First-principles data

| crystal | space group | case | functional | remark | theoretical VBM–CBM gap [eV] |
|---|---|---|---|---|---|
| Cu2MnMgS4 | I-42m | (100) surface, 10.6 Å film | GGA-PBEsol | - | 0.00 |
| PtSr2I | P21/m | (100) surface, 12.3 Å film | r²SCAN | - | 0.00 |
| Zn4AuPt3 | P4/mmm | (110) surface, 4.0 Å film | GGA-PBEsol | - | 0.00 |
| Y4LaP5 | Immm | - | GGA-PBEsol | - | 0.00 |
| GaRhRuZr | F-43m | - | HSE | - | 0.00 |
| Al5Cu2CoRh2 | Amm2 | (010) surface, 6.3 Å film | HSE | - | 0.00 |
| CaP4 | P21/c | (010) surface, 7.7 Å film | HSE | - | 1.39 |
| Au3Ni | P4/mmm | - | HSE | - | 0.00 |
| Co6Mn5Si | Immm | (001) surface, 17.8 Å film | HSE | - | 0.00 |
| GdLa2O3 | P-3m1 | (10-10) surface, 6.1 Å film | HSEsol | - | 0.00 |
| Ba4SbI5 | C2/m | (100) surface, 10.1 Å film | GGA-PBEsol | - | 1.38 |
| V3PO7 | R3m | (11-20) surface, 12.0 Å film | GGA-PBEsol | doubtful: the gap is so narrow that the bands may be crossed or inverted | 0.04 |
| In5Tl3Te4 | P3m1 | - | r²SCAN | - | 0.00 |
| SnLaSe | P4/nmm | (100) surface, 8.4 Å film | GGA-PBEsol | - | 0.00 |
| NiPt2CoFe6 | P4mm | (110) surface, 5.8 Å film | HSE | - | 0.00 |
| MgSc7Rh2Ag6 | I4mm | - | r2SCAN+rVV10 | - | 0.00 |
| Al3GaN2P2 | Cm | (010) surface, 3.5 Å film | HSE | - | 3.51 |
| Hg5Zn3Se4Te4 | P1 | - | r2SCANh | - | 0.61 |
| ZnRh5Fe4 | P4/mmm | (110) surface, 4.2 Å film | HSE | - | 0.00 |
| ZnPd2LaMg | I-4m2 | (100) surface, 4.0 Å film | HSE | - | 0.00 |
| Fe2EuSi2 | I4/mmm | (101) surface, 3.6 Å film | r²SCAN | - | 0.00 |
| SnSrBaO4 | Cmcm | - | HSE12 | - | 4.94 |
| Rh5Ti | Cmmm | - | r2SCAN+D3(BJ) | - | 0.00 |
| InCaClBr2 | Cmcm | - | HISS | - | 4.25 |